compound, case, method, remark, shortest C–Ru bond length between adsorbate and surface [Å], shortest H–Ru bond length between adsorbate and surface [Å], longest C-H bond length in the adsorbate [Å], C–O bond length in the adsorbate [Å], O–H bond length in the adsorbate [Å]
CH2OH adsorbed on Ru(10-15) precovered with 2.2 tmm per nm², "1.35 nm² cell, tmm: trimethylenemethane", rev-vdW-DF2, the layer rearranges into a lower form than its reference; the search may have missed a lower arrangement of the layer, 2.14, 1.91, 1.18, 1.41, 0.99